Calculated properties

Q: What does GGA-PBE give for HfTiCN (Pm, #6) (superlattice with a 2 + 2 repeat)?
A: The DOS within ~0.4 eV of EF is 0.325 states/eV per atom.